Simulation summary

Within r²SCAN, the C(Si)–Coᵢ pair in c-Si (charge-state-specific ground-state geometry) (remark: the pair may not be bound) is found to have a lowest principal value of the elastic dipole (positive if it expands the crystal) (charge +1, Fermi level at the valence band top) of -13.3 eV, a middle principal value of the elastic dipole (positive if it expands the crystal) (charge +1, Fermi level at the valence band top) of -12.9 eV and a highest principal value of the elastic dipole (positive if it expands the crystal) (charge +1, Fermi level at the valence band top) of -11.5 eV.
CH₃C(C)C(C)CH₃* on CsCl-structured RuSi(110), Ru/Si-terminated, precovered with 14.4 Si nm⁻² (surface cell area 0.97 nm²) was studied in RPBE//rev-vdW-DF2 (remark: the same calculation in rev-vdW-DF2 missed its lab check on clean surfaces; the surface itself rearranges; the layer rearranges into a higher form than its reference, and a lower one may exist), where its formation energy (against CH4(g) and H2(g)) equals 7.71 eV and its change in adsorption energy from the clean surface (positive if weaker) equals -0.60 eV.
Mn dissolved in trigonal W₂C (space group No. 162) (chemical-potential range limited by precipitation of the pure elements or by vacancies forming spontaneously, without other compounds as competing phases) was studied in optB86b-vdW on r²SCAN geometries (remark: the same calculation in r2SCAN missed its lab check; this route is in doubt), where its equilibrium activation energy of diffusion by W vacancies, from its most stable site (W-rich) equals 4.13 eV and its equilibrium activation energy of diffusion by W vacancies, from its most stable site (C-rich) equals 4.05 eV.
a free-standing (110) film of 4 cation layers cut from rutile (P42/mnm) TiO2 (2×1 cell, with 1 × (3 O replaced by 2 N) on each face per 38 Å² cell) was studied in r²SCAN+rVV10 (remark: not checked against measurements; these methods wrongly put other TiO2 phases below rutile), where its energy relative to the bulk rutile (P42/mnm) phase and free NH3 and H2O at 0 K equals 868.6 meV per cation.
Mn at the coincidence interface of Ru(0001) with Ti(0001) (one solute atom per 1.01 nm², matched at 16:13 surface cells, rotated by 13.9°, Ti strained by 2.2% and 2.2%) was studied in RPBE (remark: not checked against measurements; an idealized interface, with no sites tried inside the Ti), where its segregation energy from a substitutional site in bulk Ru (negative if bound) (most stable site) equals -0.11 eV.
Within rev-vdW-DF2, the dissociation of adsorbed CH₃OH into adsorbed CH₂OH and H on CO-precovered Mo(321) (9.0 CO per nm²) (surface cell area 1.11 nm²) (remark: this method missed its lab check on clean surfaces' barriers; the layer rearranges into a higher form than its reference, and a lower one may exist; the layer has a lower arrangement that the search missed; the search may have missed a lower arrangement of the layer) is found to have a reverse activation barrier from the separately adsorbed products of 0.98 eV.
Within r²SCAN, Bi diffusion via vacancies in cubic Rh (space group No. 225) (substitutional on the Rh site, paired with V_Rh) is found to have a Bader charge of Bi (in the lowest state) of 0.65 e, a magnetic moment of Bi (in the lowest state) of 0 μB, a relaxation volume (in the lowest state) of 3.8 Å³ and a shortest Bi-Rh distance (in the lowest state) of 2.69 Å.
Within transition-state theory on r²SCAN+rVV10, a single Al adatom on monolayer WSe₂ (remark: this method missed its lab check on barriers; the program warned about an electronic state) is found to have a rate per path of hopping in the easiest direction (25 °C) of 5.5e+09 s⁻¹, a rate per path of hopping in the easiest direction (100 °C) of 2e+10 s⁻¹ and a rate per path of hopping in the easiest direction (250 °C) of 9.2e+10 s⁻¹.
Within PBEsol, the band of the torsion of OH bonded to Si (one mode per cell) at the reacting site after the step O-HfCl3* + N2H4 → O-HfCl2(NHNH2)* + HCl (earlier: HfCl4 binds at O-H and loses Cl as HCl) on α-cristobalite SiO₂(101) surface with 4.9 single silanol groups per nm² (cell area 1.6 nm²) (remark: not checked against measurements; another conformer than in r2SCAN+rVV10; the product may have lower forms) is found to have an infrared intensity (per cell, field normal to the surface) of 1.6 km/mol.
Within DD-r²SCAN, Be on Ga's site next to Si on Ga's site in beta-Ga2O3 (space group C2/m) (in its lowest form at each charge) (remark: not checked against measurements) is found to have a relaxation volume (charge +1, Fermi level at the valence band top) of -10.2 Å³ and a relaxation volume (charge +1, Fermi level at the conduction band bottom) of -3.1 Å³.
Pt on Si's site in 4H-SiC (space group P63mc) (4H polytype, charge 0, spin 1, on the hexagonal site of Si, about Cs symmetry, nucleus: C with 4 Si at 1.88 to 1.89 Å, 4.76 Å from the atom with the most spin, mean of 4 alike) was studied in DD-PBE0 on HSE06 geometries (remark: the ground state is unsure), where its isotropic ¹³C hyperfine coupling a equals 7.04 MHz, its axial ¹³C hyperfine coupling b (A∥ = a + 2b) equals 1.14 MHz and its net spin on the atom (in its Voronoi cell) equals 0.021 electrons.
Rh(Al) in sapphire (Al₂O₃) (charge +2, spin 1, about C1 symmetry, nucleus: O with 3 Al at 1.88 to 2.03 Å and 1 Rh at 1.94 Å, 1.94 Å from the atom with the most spin) was studied in DD-PBE0 on HSE06 geometries, where its isotropic ¹⁷O hyperfine coupling a equals -4.37 MHz, its axial ¹⁷O hyperfine coupling b (A∥ = a + 2b) equals -7.10 MHz and its net spin on the atom (in its Voronoi cell) equals 0.065 electrons.
Within PBEsol, monoclinic HfO₂ (100) twin boundary, Si on Hf site (defect charge 0, 1 atom per 1.10 nm² of GB plane) (remark: not checked against measurements) is found to have a Rice-Wang change in the work of separation per solute atom (negative if embrittling) (solute left where the cleavage finds it) of -0.31 eV.
Within optB88-vdW on rev-vdW-DF2 geometries, an ordered monolayer of the phosphonic acid C12H24F3O3P (R-PO(OH)2 → RPO3H* + ½ H2, R = 12,12,12-trifluorododecyl) on bare Ta(110) substrate (surface density 3.26 molecules per nm², 1 in each cell) (remark: not checked against measurements) is found to have a reaction energy per molecule (from the uncoated surface and the gas, negative if favourable) of -4.81 eV.
gas-phase Hf(N(CH₃)₂)4 + H₂O₂ → Hf(N(CH₃)₂)3(OOH) + HN(CH₃)₂ was studied in transition-state theory with Eckart tunneling on r²SCAN-D4//ωB97X-D3(BJ) (remark: the same calculation in ωB97M-V missed its lab check on rates; part of the path wasn't followed, so the barrier may be higher; overstated, as the saddle lies below the reactants), where its log10 of the rate constant in cm³ molecule⁻¹ s⁻¹ (100 °C, high-pressure limit) equals -9.4, its log10 of the rate constant in cm³ molecule⁻¹ s⁻¹ (200 °C, high-pressure limit) equals -9.4, its log10 of the rate constant in cm³ molecule⁻¹ s⁻¹ (300 °C, high-pressure limit) equals -9.7 and its log10 of the rate constant in cm³ molecule⁻¹ s⁻¹ (400 °C, high-pressure limit) equals -10.2.
Within r²SCAN, N_O with added H near the a-HfO₂/a-In₂O₃ interface (2.3 Å from interface 1 on the amorphous In₂O₃ side) (remark: one site in one model; the glass itself may hold the carrier; the passivant doesn't stay bonded at the defect; includes a wider rearrangement of the stack; its depth differs with its charge; the same calculation in HSE06 missed its lab check) is found to have a transition level above valence band of amorphous In2O3 (+6/0) of 1.03 eV.
Within PBEsol (partly with r²SCAN force constants) + T-matrix, Fe(Zr) in monoclinic ZrO₂ (q = -1, 5 unpaired spins) (remark: not checked against measurements; the defect's scattering is probably a little low; a charged defect's resonance can depend on the cell's size; leaves out scattering by the defect's spin or reorientation; the host's anharmonic force constants fit less well than usual) is found to have a lowest resonant phonon-scattering frequency (sharp or broad, from the scattering phase shifts) of 6.6 THz.
Within CCSD(T)//ωB97X-D3(BJ), the gas-phase ion-pair formation e⁻ + SnEt2Cl2 → SnEt2Cl⁺ + Cl⁻ + e⁻ (remark: not checked against measurements) is found to have a thermochemical threshold energy at 0 K of 7.33 eV.
An O atom (bonded to 3 In and 1 Zn; 3.56 Å from the defect) at interstitial H (charge +1; as a hydroxyl; nearest metals Zn at 2.5 Å, Zn at 2.5 Å, Zn at 2.5 Å, Zn at 2.6 Å and Zn at 2.8 Å) in amorphous oxide with a metal composition of In:Ga:Zn = 5:1:6 was studied in HSE06 on r²SCAN geometries (remark: such values missed their lab check; a learned potential made the glass; includes a lasting rearrangement of the glass), where its quadrupole coupling C_Q of ¹⁷O equals -1.86 MHz.
Within DD-PBE0, interstitial H in amorphous In-Sn-Zn-O with an In:Sn:Zn atomic ratio of 1:1:1 (150-atom model no. 5, EF = E_CBM, chemical potential from ½H₂) (remark: a learned potential made the glass; not checked against measurements; includes a lasting rearrangement of the glass) is found to have a formation energy at the most stable site (charge -1, as a hydroxyl beside two trapped electrons) of -0.53 eV.
a free-standing (101) film of 6 cation layers cut from tetragonal (P42/nmc) HfO2 (indexed on a 3.6 × 3.6 × 5.2 Å cell, with 2 H2O taken up on each face, doped with 1 Si for Hf per 45 Å² cell, dopants in the outermost cation layer at the face with the lower vacuum level before doping) was studied in r²SCAN+rVV10 (remark: not checked against measurements; includes the doped film's leaving its phase; sensitive to the arrangement of H), where its change on doping in the vacuum-level step (face with the higher vacuum level before doping minus face with the lower vacuum level before doping) equals 1.65 eV.
Within r²SCAN+rVV10, Ptᵢ in alpha-As₂Te₃ (remark: the spin is unsure; a lower state may be missing) is found to have a unpaired electrons (charge +4) of 0.0, a unpaired electrons (charge +3) of 1, a unpaired electrons (charge +2) of 0.0, a unpaired electrons (charge 0) of 0.0 and a local moment on the Pt atom (charge +3, in its PAW sphere) of 0.17 μB.
the reaction Ti(N(CH3)2)2Cl2* → Ti(CH3NCH2)(N(CH3)2)Cl2* + H* on Al-terminated Al3Ti(110) precovered with 8.6 Cl per nm² (surface cell area 1.4 nm²) was studied in harmonic transition-state theory on r²SCAN+rVV10//rev-vdW-DF2 (remark: the same calculation in rev-vdW-DF2 missed its lab check on clean surfaces' barriers; the surface itself rearranges; may include a further rebuilding of the surface; the layer is metastable; may be too fast, as any rise to the separated fragments isn't counted), where its log10 of the forward rate constant in s⁻¹ (200 °C) equals -1.6, its log10 of the forward rate constant in s⁻¹ (300 °C) equals 0.8, its log10 of the forward rate constant in s⁻¹ (400 °C) equals 2.5 and its log10 of the reaction probability per collision from the gas (300 °C, if the layer doesn't block it) equals -11.7.
Within ωB97M-V/SMD//B3LYP-D4, the second transition state in the aqueous cleavage of the Si-Si bond of SiH-Si at a corner of a ten-atom cage cut from silicon and capped with H, as on a (111) face (a cluster model of silicon) by water (helped by H3PO4) (3 further explicit waters, etchant at 1 mol/L, associative path; at this point: Si-Si breaks) is found to have a Si-Si Wiberg bond order (bond to the leaving group) of 0.24, an intrinsic atomic orbital charge on the central Si of 0.61 e and an intrinsic atomic orbital charge on the leaving Si of -0.26 e.